Crystal, Symmetry, Case, Theory, Remark, Engineering shear strain γ at the ideal shear strength [%]
BN, F-43m, "under (111)[1-10] shear, all other stress components relaxed", r2SCAN, not checked against measurements, 28.9
TiBaO3, P4mm, "tetragonal perovskite structure, in shear on (001) along [010], other stresses relaxed", r2SCAN, "not checked against measurements; in r2SCAN the structure is unstable, or nearly so, even before it's strained; earlier instabilities weren't tested", 14
AlRu, Pm-3m, "under (110)[1-10] shear, all other stress components relaxed", RPBE, not checked against measurements, 22.5
Ga2O3, C2/m, "β-gallia-type structure, axes b < c < a, β = 104°, in shear on (100) along [001], other stresses relaxed", r2SCAN, not checked against measurements, 21.9
SiO2, P3121, "α-quartz structure, in shear on (11-20) along [0001], other stresses relaxed", PBEsol, "not checked against measurements; the functionals may not fail in the same way; the indices depend on the axes' setting, which may be turned 180° about c from the usual one; the crystal gives way abruptly", 9.6
Cu, Fm-3m, "under (001)[100] shear, all other stress components relaxed", r2SCAN, not checked against measurements, 11.2
AlNi, Pm-3m, "under (110)[1-11] shear, all other stress components relaxed", PBEsol, not checked against measurements, 33.9
TaN, P-6m2, "WC-type structure, in shear on (0001) along [1-100], other stresses relaxed", r2SCAN, not checked against measurements, 15.9
ZrO2, P42/nmc, "tetragonal structure, in shear on (010) along [100], other stresses relaxed", RPBE, not checked against measurements; in r2SCAN an instability sets in before the peak, 13.1
GaAs, F-43m, "under (111)[11-2] shear, all other stress components relaxed", RPBE, not checked against measurements, 31.5
ZrB2, P6/mmm, "AlB2-type phase, under pure shear stress on (11-22) along [-1-123]", r2SCAN, not checked against measurements, 31.5
MgO, Fm-3m, "under (110)[1-10] shear, all other stress components relaxed", PBEsol, not checked against measurements; in r2SCAN an instability sets in before the peak, 28